Simulation summary

| Formula | Symmetry | Theory | Specific surface energy [J/m2] |
|---|---|---|---|
| orthorhombic Al1 La4 Li1 O8 (131) surface | Cmmm | r2SCAN | 0.91 |
| tetragonal Nb1 Si2 Zr2 (100) surface | P4/mbm | r2SCAN | 2.43 |